Computed values

KLiZnS2 [#119] was studied in LDA, where its average volume per atom equals 18.9 Å^3/atom.